monoclinic zirconia, platinum replacing zirconium (Pt(Zr)), charge state -1, total spin 1/2, approximate point group C1 by r²SCAN on HSE06 geometries (remark: this charge is never the stable one) → summed spin population Σρ(O) 0.31 electrons, summed spin population Σρ(Pt) 0.64 electrons, summed spin population Σρ(Zr) 0.05 electrons
zinc-blende gallium arsenide, silicon-copper pair (Si(Ga)–Cu(Ga)), most stable geometry for each charge state by r²SCAN → V_rel (q = -1, EF = VBM) -8.7 Å^3, relaxation volume in charge state -1 with the Fermi level at the conduction band minimum -26.4 Å^3, min. slope of formation energy vs. (001) biaxial tensile strain across orientational variants of the defect, q = -1, EF = VBM 42 meV/%, upper bound over defect orientations of the formation energy change per unit tensile biaxial strain in the (001) plane, charge -1, Fermi level at VBM 46 meV/%, rate of change of the formation energy with uniaxial-stress tensile strain along [110], q = -1, Fermi energy at the valence band edge, lowest value over orientations 21 meV/%, max ∂E_form/∂ε for [110] uniaxial stress, tension positive, maximum taken over orientations, charge state q = -1, εF = VBM 23 meV/%
TMEDA* → CH3N(CH2)CH2CH2N(CH3)CH3* + H* on CoSi2(110) with Co/Si termination, tmeda: tetramethylethylenediamine by rev-vdW-DF2 (remark: not checked against measurements) → reaction energy with each species adsorbed separately -0.02 eV
diamond cubic silicon, nickel-arsenic pair (Ni(i)–As(Si)), net magnetization 0 μB (q = +1), 1 μB (q = 0) by HISS (remark: the pair isn't bound at some charges; depends on the cell's size; this method missed its lab check) → E(+/0) - E_VBM 1.40 eV, E_CBM - E(+/0) 0.02 eV
V_O carrying 2 extra F atoms near the amorphous Al2O3/single-layer WSe2 interface, depth in a-Al2O3 = 1.7 Å, relative to interface 1 by HISS (remark: one site in one model; not checked against measurements) → binding energy against dissociation into 2 free F atoms (positive = bound), with charge 0 conserved 11.37 eV, binding energy (positive if bound) relative to 2 free F atoms (Fermi level at mid-gap of monolayer WSe2) 11.37 eV, binding energy (positive if bound) relative to 2 free F atoms (Fermi level at the CBM of monolayer WSe2) 11.37 eV
cobalt aluminide [Pm-3m], interstitial helium atom (He(i)), most favorable site, He coordination: 2 Co, reference state: He(g) by r²SCAN (remark: not checked against measurements; run without spin, though r2SCAN would give the crystal moments) → solution energy without ZPE correction 5.89 eV, E_sol (with ZPE) 5.99 eV
In-Ga-O in the amorphous phase (In:Ga at. ratio 2:1), In atom (bonded to 6 O; 2.63 Å from the defect) at interstitial H (charge +1; as a hydroxyl; nearest metals In at 2.5 Å, Ga at 2.6 Å, In at 2.6 Å, Ga at 2.8 Å and In at 2.8 Å) by HSE06 on r²SCAN geometries (remark: such values missed their lab check, which had only other elements; a learned potential made the glass; the sign means little, as η is near 1) → ¹¹⁵In nuclear quadrupole coupling constant (C_Q) 71 MHz
reaction AlCl* → Al* + Cl* on Al/Rh-terminated RhAl(110) precovered with 5.9 Cl per nm², cell cross-section 1.01 nm^2 by RPBE//rev-vdW-DF2 (remark: this method puts whole depositions too far uphill; an adsorbed state may be short-lived) → reaction energy with each species adsorbed separately 1.77 eV
otherwise clean (11-20)-oriented GaN surface, reaction N2H4(g) + C2H5* → N2H3* + C2H6(g) (exchange with a surface group; the molecule's H atom bonds to the surface group's C atom, and the rest of the molecule stays on the surface) at a surface Ga atom, H bonded to a neighbouring N, A = 1.14 nm² per cell by transition-state theory on rev-vdW-DF2//r²SCAN+rVV10 (remark: not checked against measurements) → log10 of the rate constant in s⁻¹ from the adsorbed state at 700 °C 5.5, log10 of the rate constant in s⁻¹ from the adsorbed state at 900 °C 6.8, log10 of the rate constant in s⁻¹ from the adsorbed state at 1100 °C 7.8
gas-phase dissociative electron attachment e⁻ + SbMe2(NEtMe) → SbMe(NEtMe) + CH3⁻ by PBE0-D3(BJ)//ωB97X-D3(BJ) (remark: not checked against measurements) → thermochemical threshold Eth(0 K) 2.45 eV
180° domain wall on (100) in ferroelectric orthorhombic Pca2_1 ZrO2 with Gd substituted for Zr at the wall, tetragonal mode in phase across the wall, in-register polar layers, -1 charge state, defect position (0, 0, 0) in nonpolar parent cell units, one defect every 51 Å² of wall by r²SCAN+rVV10 (remark: not checked against measurements; uncorrected for its images' field, which can attract the wall) → magnitude of the defect energy difference between the two domains 0.005 eV
HZO [Pc], scandium-nitrogen pair (Sc(Hf)–N(O)), polar orthorhombic phase, Hf and Zr in alternate (001) planes, charge +1, at a 3-fold site of O, C1 symmetry, atom: the defect's N, with 1 O, 1 Sc and 1 Zr as neighbours by r²SCAN → on-site force constant along the stiffest axis (all other atoms fixed) 27.9 eV/Å², on-site IFC (intermediate axis, other atoms fixed) 19.8 eV/Å², on-site force constant along the softest direction (all other atoms fixed) 5.58 eV/Å²